Computed values

Y2ScInN4 in R3m, -3.6% biaxial strain in the (0001) plane by DFT (PBE) → electron effective mass m* 0.34 m0
hexagonal Ni₃N, (0001) in-plane biaxial strain of -1% by DFT (PBE) → near-Fermi-level density of states (DOS, window half-width ≈ 0.2 eV) 0.610 states/eV per atom, E_strained − E_unstrained 1.710 meV/atom, avg. in-plane stress (+ = tension) -2.714 GPa